reaction Al(dmap)Cl* → AlCl* + dmap* on Al-terminated θ-CuAl2(001), dmap: 1-dimethylamino-2-propoxide / optB88-vdW//rev-vdW-DF2 (remark: the same calculation in rev-vdW-DF2 missed its lab check; DFT didn't follow the whole path) / activation barrier from the adsorbed reactant 1.16 eV
bond scission of adsorbed Al(CH₃O)Cl that gives AlCl* and CH₃O* on the Al-terminated (110) surface of Al₃Ta / rev-vdW-DF2 (remark: this method missed its lab check; the saddle has no imaginary mode on a rigid slab) / activation barrier from the adsorbed reactant 0.77 eV